Al4TiO8 (space group #12)
functional: HSE06
density: 3.578 g/cm³
mean distance to the nearest neighbour: 1.804 Å
lattice constant a: 11.72 Å
lattice constant b: 2.931 Å
lattice constant c: 9.225 Å
β of the conventional cell: 123.8 °

MgSnPAs (space group Cc)
functional: HSE06
density: 3.936 g/cm³
mean distance to the nearest neighbour: 2.548 Å
lattice constant a: 8.479 Å
lattice constant b: 8.480 Å
lattice constant c: 7.199 Å
β of the conventional cell: 125.8 °

AgSe (space group #12)
functional: rVV10
density: 6.803 g/cm³
mean distance to the nearest neighbour: 2.604 Å
lattice constant a: 7.422 Å
lattice constant b: 3.889 Å
lattice constant c: 6.843 Å
β of the conventional cell: 112.6 °

ordered Si0.5Ge0.5 (space group #186)
functional: HSE06
density: 3.914 g/cm³
mean distance to the nearest neighbour: 2.400 Å
lattice constant a: 3.921 Å
lattice constant c: 19.25 Å
mean distance from the Ge site to its 4 nearest neighbours: 2.403 Å

B3 MgTe, uniaxially strained by +1% along [001]
functional: r2SCAN
density: 3.725 g/cm³
mean distance to the nearest neighbour: 2.802 Å
shortest distance from Mg to its first shell of neighbours: 2.802 Å
longest distance from Mg to its first shell of neighbours: 2.802 Å
mean transverse strain: -0.395 %
measured: unstrained MgTe (wurtzite, P63mc): density = 3.85 g/cm³

Nb10ReNi (space group I4/mmm)
functional: r2SCAN
density: 9.485 g/cm³
mean distance to the nearest neighbour: 2.793 Å
lattice constant a: 4.590 Å
lattice constant c: 19.51 Å
mean distance from the Ni site to its 8 nearest neighbours: 2.758 Å

HfZrGe2O8 (space group #119)
functional: r2SCAN
density: 6.426 g/cm³
mean distance to the nearest neighbour: 1.806 Å
lattice constant a: 6.692 Å
lattice constant c: 6.267 Å
mean distance from Zr to its 8 nearest neighbours: 2.215 Å
mean distance from Hf to its 8 nearest neighbours: 2.204 Å

Ca2La4Ge2ON (space group #139)
functional: r2SCAN
density: 5.643 g/cm³
mean distance to the nearest neighbour: 2.630 Å
lattice constant a: 7.074 Å
lattice constant c: 9.539 Å
mean distance from the Ge site to its 12 nearest neighbours: 3.483 Å

Tl4AsBi3 (space group #215)
functional: r2SCAN
density: 8.211 g/cm³
mean distance to the nearest neighbour: 2.850 Å
lattice constant a: 6.748 Å
mean distance from the Tl site to its 4 nearest neighbours: 2.924 Å

CaSnS3 (space group Pnma)
functional: r2SCAN
density: 3.783 g/cm³
mean distance to the nearest neighbour: 2.608 Å
lattice constant a: 7.031 Å
lattice constant b: 9.593 Å
lattice constant c: 6.637 Å
mean distance from the S site to its first shell of neighbours: 2.630 Å

LaHBrI (space group #186)
functional: HSE06+D3
density: 5.096 g/cm³
mean distance to the nearest neighbour: 2.772 Å
lattice constant a: 4.155 Å
lattice constant c: 15.11 Å
mean distance from the La site to its 3 nearest neighbours: 2.399 Å

B8P5Sb3 (space group #6)
functional: r2SCAN
density: 4.534 g/cm³
mean distance to the nearest neighbour: 2.009 Å
lattice constant a: 5.593 Å
lattice constant b: 3.374 Å
lattice constant c: 11.77 Å
β of the conventional cell: 90.01 °

AlGaN2 (space group P-4m2)
functional: PBEsol
density: 4.743 g/cm³
mean distance to the nearest neighbour: 1.914 Å
lattice constant a: 3.141 Å
lattice constant c: 8.851 Å
mean distance from the Ga site to its 4 nearest neighbours: 1.943 Å

CaPbF6 (space group #148)
functional: r2SCAN
density: 4.435 g/cm³
mean distance to the nearest neighbour: 2.095 Å
mean distance from the Ca site to its 6 nearest neighbours: 2.254 Å

Cs2Sn2BrCl5 (space group #8)
functional: r2SCAN
density: 3.648 g/cm³
mean distance to the nearest neighbour: 2.884 Å
lattice constant a: 14.07 Å
lattice constant b: 4.334 Å
lattice constant c: 11.35 Å
β of the conventional cell: 90.25 °

Cd4LaY (space group #216)
functional: r2SCAN
density: 7.501 g/cm³
mean distance to the nearest neighbour: 3.150 Å
lattice constant a: 8.434 Å
mean distance from the Cd site to its 6 nearest neighbours: 2.982 Å